r2SCAN+D4 gives ordered Cd₀.₈Hg₀.₂Se (R3m) a hole effective mass (harmonic mean over directions) of 0.158 m_0.
SOGGA gives BaZrN2 (I-42d) a hole effective mass (harmonic mean over directions) of 0.901 m_0.
r2SCAN+D3(BJ) gives Bi4 Br3 I1 Se4 (Cm) a hole effective mass (harmonic mean over directions) of 2.946 m_0, a largest normal-mode wavenumber at the simulation cell's Brillouin-zone center of 181.4 cm^-1 and an enthalpy of mixing ΔH_mix from the P21/m end members BiSeI and BiSeBr of 1.407 meV per atom.
GGA-PBEsol gives filled beta-cristobalite-type CsTaN₂ (remark: doubtful) a hole effective mass (harmonic mean over directions) of 0.483 m_0.
LDA predicts that Cs1 I6 K2 La1 (R3) (remark: doubtful) has a hole effective mass (harmonic mean over directions) of 4.894 m_0.
GGA-PBEsol gives C4 Si3 Ti1 (Amm2) (remark: doubtful) a hole effective mass (harmonic mean over directions) of 1.317 m_0.
GGA-PBEsol gives Ba2 Mg3 O5 (Immm) a hole effective mass (harmonic mean over directions) of 0.825 m_0, a Voigt–Reuss–Hill shear modulus of 59.07 GPa, an isotropic Young's modulus in the Voigt–Reuss–Hill (VRH) scheme of 149.3 GPa, a largest normal-mode wavenumber at the simulation cell's Brillouin-zone center of 542.3 cm^-1, an isotropic Poisson ratio (VRH) of 0.264 and a polycrystalline P-wave velocity of 6.045 km/s.
v2-sregTM gives Cd1 O4 Sc2 (Fd-3m) (remark: doubtful) a hole effective mass (harmonic mean over directions) of 0.909 m_0.
vdW-DF3-opt2 predicts that Br1 Cl2 I6 Sc3 (Cm) (remark: doubtful) has a hole effective mass (harmonic mean over directions) of 1.754 m_0.
TASK predicts that Li2GaO2F (P-3m1) (remark: doubtful) has a hole effective mass (harmonic mean over directions) of 1.419 m_0.
LDA predicts that Cl2 Hg1 O2 Pb1 Sn1 (Cm) has a hole effective mass (harmonic mean over directions) of 1.200 m_0, a Voigt–Reuss–Hill shear modulus of 17.65 GPa, an isotropic Young's modulus in the Voigt–Reuss–Hill (VRH) scheme of 47.55 GPa, a largest normal-mode wavenumber at the simulation cell's Brillouin-zone center of 529.9 cm^-1, an isotropic Poisson ratio (VRH) of 0.347 and a polycrystalline P-wave velocity of 3.149 km/s.
r²SCAN gives B1 Ba1 S3 (P1) (remark: doubtful) a hole effective mass (harmonic mean over directions) of 1.910 m_0.
vdW-DF2 predicts that As1 Ba1 Br1 Mg1 (P4/nmm) has a hole effective mass (harmonic mean over directions) of 1.100 m_0, a Voigt–Reuss–Hill shear modulus of 12.37 GPa, an isotropic Young's modulus in the Voigt–Reuss–Hill (VRH) scheme of 32.48 GPa, an elastic modulus C11 of 46.36 GPa and an elastic modulus C12 of 25.80 GPa.
GGA-PBEsol predicts that scheelite lutetium niobate (I4₁/a) has a hole effective mass (harmonic mean over directions) of 1.920 m_0 and a largest normal-mode wavenumber at the simulation cell's Brillouin-zone center of 782.0 cm^-1.
EV93 predicts that Cs2Sn2Br5I (Amm2) has a hole effective mass (harmonic mean over directions) of 0.133 m_0.
GGA-PBEsol gives Al3 Ga2 P2 Sb3 (R3m) a hole effective mass (harmonic mean over directions) of 0.152 m_0, a Voigt–Reuss–Hill shear modulus of 35.29 GPa, an isotropic Young's modulus in the Voigt–Reuss–Hill (VRH) scheme of 89.21 GPa, an elastic modulus C11 of 116.0 GPa and an elastic modulus C12 of 38.63 GPa.
r²SCAN predicts that Ca2CuInS4 (I-42m) (remark: doubtful) has a hole effective mass (harmonic mean over directions) of 5.997 m_0.
HSE06 predicts that H4 K4 S3 Te1 (P1) has a hole effective mass (harmonic mean over directions) of 1.988 m_0 and an enthalpy of mixing ΔH_mix from the P1 end members KHTe and KHS of 9.901 meV per atom.
SOGGA gives Ag2 Ge1 Mo1 N4 (I-4) (remark: doubtful: the gap is so narrow that the bands may be inverted) a hole effective mass (harmonic mean over directions) of 1.031 m_0.
PBEsol+D3(BJ) gives As1 N1 Sr2 Zn1 (P2₁/m) a hole effective mass (harmonic mean over directions) of 0.177 m_0.
r²SCAN predicts that Ag2 Cl6 S1 (C2/m) (remark: doubtful) has a hole effective mass (harmonic mean over directions) of 2.163 m_0.
EV93 gives B1 Na1 O4 Ti1 (I-4) (remark: doubtful) a hole effective mass (harmonic mean over directions) of 3.423 m_0.
r²SCAN gives C3 Si2 Ti1 (P3m1) (remark: doubtful) a hole effective mass (harmonic mean over directions) of 0.712 m_0.
TASK gives MgGa2GeN4 (Pmm2) a hole effective mass (harmonic mean over directions) of 1.243 m_0.